HSEsol predicts that a neutral In vacancy (site 3 of 5) in In5GaP4Sb2 (P3m1) (36-atom cell) (remark: doubtful) has a calculated gap between filled and empty levels of 0.000 eV, a net spin moment of the cell of 0.496 μB and a largest spin moment on one atom of 0.035 μB.
DFT (LDA) gives a neutral Br vacancy (next to 1 I) in KIBr6 (P-1) (24-atom cell) a calculated gap between filled and empty levels of 0.533 eV.
PBEsol+D4 predicts that a neutral Al-on-Ga antisite (next to 3 P and 1 Sb) in Ga4Al2P3Sb3 (Pm) (24-atom cell) has a calculated gap between filled and empty levels of 0.079 eV.
DFT-HSE06 gives Ag substituting for Ca in Ca₂SnO₄ (Pbam) (substitution level 1/8) a calculated gap between filled and empty levels of 2.038 eV, a net spin moment of the cell of 1 μB and a largest spin moment on one atom of 0.472 μB.
DFT (LDA) predicts that Ni₃Se₄O₁₀Cl₂ (C2/m) (remark: not the ground state) has a calculated gap between filled and empty levels of 0.787 eV.
DFT-HSE06 predicts that monazite-type LaCrO₄ has a calculated gap between filled and empty levels of 2.293 eV and a largest spin moment on one atom of 0.820 μB.
DFT-HSE06 gives Si substituting for P in LaPS (Pnma) (substitution level 1/8) (remark: doubtful: a hybrid seldom loses a moment, so this one has probably kept a false state from its start) a calculated gap between filled and empty levels of 0.000 eV, a net spin moment of the cell of 0.000 μB and a largest spin moment on one atom of 0.000 μB.
RS-DDH gives Au substituting for Y (site 4 of 4) in Ba3Y4O9 (R3) (25% Au) a calculated gap between filled and empty levels of 2.996 eV, a net spin moment of the cell of 2 μB and a largest spin moment on one atom of 0.930 μB.
DFT-PBEsol gives a neutral native As interstitial in Ga₆Al₂N₃As₅ (P1) (cell size N_atoms = 32) a calculated gap between filled and empty levels of 0.000 eV.
DFT-PBEsol predicts that S substituting for O in cubic BaSnO3 (Pm-3m) (8.33% S) has a calculated gap between filled and empty levels of 0.170 eV.
DFT-PBEsol predicts that As substituting for S (site 1 of 6) in Cd7HgS6Te2 (P3m1) (1 in 18) has a calculated gap between filled and empty levels of 0.000 eV.
DFT-r2SCAN gives Al substituting for Cd in Pb₂CdSnSe₄ (P2/m) (substitution level 1/4) a calculated gap between filled and empty levels of 0.000 eV.
PBE0 gives Ag substituting for Cu (site 1 of 2) in BeCu₂SnTe₄ (I4̄) (substitution level 1/8) a calculated gap between filled and empty levels of 1.534 eV.
PBEsol+D3 gives Sn4Ge4AsO15 (Imm2) (remark: doubtful: the moment doesn't fit the electron count, so bands are partly filled on this k-mesh) a calculated gap between filled and empty levels of 0.000 eV.
DFT-HSE06 gives Cr substituting for Te in paratellurite (TeO₂) (substitution level 1/8) (remark: doubtful) a calculated gap between filled and empty levels of 2.746 eV.
vdW-DF3-opt1 gives Pb substituting for In (site 2 of 3) in In₃GaAl₂As₆ (Cm) (substitution level 1/9) a calculated gap between filled and empty levels of 0.000 eV.
rVV10 gives Bi substituting for Se (site 3 of 4) in In3GaSe4 (R3m) (1 in 16) a calculated gap between filled and empty levels of 0.000 eV.
GFN1-xTB (tight binding) predicts that a neutral vacancy on the Mo sublattice (site 4 of 4) in ordered MoS₁.₇₅Te₀.₂₅ (Cm) (cell size N_atoms = 24) (remark: doubtful: it relaxed to a cell whose proportions differ from the given one's by over 8%) has a calculated gap between filled and empty levels of 0.000 eV.
DFT-HSE06 gives S substituting for O in LuScO₂ (R3̄m) (dopant: S, 6.25%) (remark: doubtful: the k-points may have missed a band edge, or a crossing of bands) a calculated gap between filled and empty levels of 0.026 eV.
B1WC predicts that a neutral N interstitial in SrCaSi (P31m) (27-atom cell) (remark: doubtful) has a calculated gap between filled and empty levels of 0.153 eV.
DFT-PBEsol gives Pt substituting for Cu in stannite-type Cu₂CdGeTe₄ (substitution level 1/8) a calculated gap between filled and empty levels of 0.000 eV.
DFT-PBEsol predicts that a neutral Sn interstitial in Cs2SnHgBr6 (Fm-3m) (40-atom cell) (remark: doubtful: the moment doesn't fit the electron count, so bands are partly filled on this k-mesh) has a calculated gap between filled and empty levels of 0.000 eV.
vdW-DF2 gives Ag substituting for Pd in PdSnS₄ (P2/m) (dopant: Ag, 12.5%) a calculated gap between filled and empty levels of 0.000 eV.
DFT-r2SCAN gives a neutral vacancy on the Ga sublattice (site 5 of 5) in InGa₅AlSb₇ (Cm) (cell size N_atoms = 42) a calculated gap between filled and empty levels of 0.000 eV.